DFT results

Task: estimate the optB86b-vdW result for a Bi substitutional on Ti (11-fold site) in SnTi2 (P63/mmc) (substituted fraction x = 1/24) (remark: doubtful: it includes the strain energy of another functional's geometry).
Answer: substitution energy 2.87 eV

Q: What does r²SCAN give for a GeMnNi4(100) slab (C2/m) (slab thickness = 11.2 Å)?
A: The γ_surf is 2.24 J m⁻².

Task: estimate the PBEsol+D3(BJ) result for an AlAsGaN(110) slab (Pmn21) (slab thickness = 12.6 Å).
Answer: EA 5.16 eV

Q: What does HSE06 give for a sheet of Cl2MoO2?
A: The ionization energy is 9.08 eV.

Q: What does AM05 give for the (110) surface of V5W4Ru (P4/mmm) (8.6 Å film) (remark: doubtful: it includes the strain energy of another functional's geometry)?
A: The γ_surf is 3.38 J m⁻².

Task: estimate the HSE06 result for Ca2NiCuSn4 (Amm2).
Answer: density of states N(E) averaged over approximately EF ± 0.2 eV 0.306 states/eV per atom

Task: estimate the r²SCAN result for a neutral Al vacancy (site 1 of 3) in Al3CoNi3Pt (P4mm) (32-atom host supercell).
Answer: density of states N(E) averaged over approximately EF ± 0.4 eV 0.664 states/eV per atom

Q: What does HSE06 give for an Ag5Sc6Sn(001) slab (Immm) (slab thickness = 21.7 Å) (remark: doubtful: it includes the strain energy of another functional's geometry)?
A: The γ_surf is 1.29 J m⁻².

Task: estimate the r²SCAN result for the (10-10) surface of ScAl5N6 (P31m) (9.6 Å film).
Answer: ionization energy 6.10 eV

Task: estimate the r²SCAN+rVV10 result for a sheet of Zr3TiS8 (R-3m) (2 layers).
Answer: cleavage energy 0.28 J m⁻²

Q: What does HSE06 give for AlB2P2As (C2)?
A: The volume per atom is 14.9 Å³ per atom.

Q: What does MACE-MPA-0 (machine-learned potential) give for the (100) surface of RuB (Immm) (7.2 Å film)?
A: The γ_surf is 2.57 J m⁻².

Task: estimate the SCAN result for PdPt5V4 (P4/mmm).
Answer: density of states N(E) averaged over approximately EF ± 0.4 eV 0.710 states/eV per atom

Q: What does r²SCAN give for a Pb2S3Sn(010) slab (Imm2) (slab thickness = 8.8 Å)?
A: The γ_surf is 0.28 J m⁻².

Q: What does rMS-RPBEl give for a MnP-type PW(010) slab (slab thickness = 9.7 Å) (remark: doubtful: it includes the strain energy of another functional's geometry)?
A: The γ_surf is 2.08 J m⁻².

Task: estimate the r²SCAN+SOC result for a Mo2NbTa(100) slab (Cmm2) (slab thickness = 9.5 Å) (remark: doubtful: it includes the strain energy of another functional's geometry).
Answer: γ_surf 3.24 J m⁻²

Q: What does HSEsol give for a Cl2LiRb(100) slab (Cmcm) (slab thickness = 8.2 Å)?
A: The calculated minimum direct band gap is 5.882 eV.

Q: What does r²SCAN+D3(BJ) give for a neutral In vacancy (next to 3 As and 1 Sb) in Al3As4In4Sb3 (Cm) (42-atom cell, chemical potentials of the pure elements) (remark: doubtful)?
A: The ΔEf is 1.93 eV.

Task: estimate the TPSS result for Ni2SnYb (Pm-3m) (remark: 4f levels left out).
Answer: calculated energy gap 0.00 eV

Task: estimate the TM result for a NiPdSb(110) slab (F-43m) (slab thickness = 8.3 Å) (remark: doubtful: it includes the strain energy of another functional's geometry).
Answer: γ_surf 1.43 J m⁻²

Task: estimate the HSE06 result for a neutral In vacancy in Au4InSrZn (I-4m2) (28-atom host supercell).
Answer: density of states N(E) averaged over approximately EF ± 0.4 eV 0.271 states/eV per atom

Task: estimate the HSE06 result for CrGeMn2N (I4/mcm) (remark: doubtful: it includes the strain energy of another functional's geometry).
Answer: formation energy 0.24 eV atom⁻¹

Q: What does HSE06 give for a neutral C vacancy (next to 4 Hf and 2 Ti) in C5HfTi4 (I4/mmm) (50-atom host supercell)?
A: The density of states N(E) averaged over approximately EF ± 0.4 eV is 0.108 states/eV per atom.

Q: What does r²SCAN give for a Lu substitutional on Sc in In2N4ScY (C2/m) (substituted fraction x = 1/4)?
A: The substitution energy is 0.04 eV.

Task: estimate the HSE06 result for the (010) surface of PtAu4Ag (Cmc21) (7.4 Å film) (remark: doubtful: the cells may differ in a second way, such as a distortion that only some of them made, so their differences needn't come from the stated change).
Answer: density of states N(E) averaged over approximately EF ± 0.2 eV 0.306 states/eV per atom

Q: What does r²SCAN+rVV10 give for a Sb substitutional on Mg in layered hexagonal MgMoN2 (substituted fraction x = 1/8)?
A: The calculated width of the largest electronic gap close to EF is 0.487 eV and the calculated energy gap between occupied and unoccupied states is 0.000 eV.

Q: What does r²SCAN+D3(BJ)+SOC give for a Na substitutional on Ti in δ′-NTi2 (substituted fraction x = 1/20)?
A: The density of states N(E) averaged over approximately EF ± 0.4 eV is 0.507 states/eV per atom.

Q: What does PBEsol give for Cd4HgS2Te3 (Cm)?
A: The volume per atom is 30.2 Å³ per atom.

Q: What does PBEsol give for Al3FeSn2Y3 (P-62m) (remark: without LO-TO splitting)?
A: The top zone-centre optical mode is 348 cm-1.

Task: estimate the r²SCAN result for a Se substitutional on Te in Cd3S3TeZn (R3m) (substituted fraction x = 1/4).
Answer: calculated width of the largest electronic gap close to EF 1.284 eV and calculated energy gap between occupied and unoccupied states 1.284 eV

Task: estimate the HSE06 result for an AlGa4InSb6(010) slab (Cm) (slab thickness = 6.5 Å).
Answer: ionization energy 5.39 eV

Task: estimate the SevenNet-l3i5+D3(BJ) (machine-learned potential) result for an Al substitutional on Zn (site 5 of 6) in Cd2S5Te3Zn6 (P3m1) (substituted fraction x = 1/18).
Answer: substitution energy -0.35 eV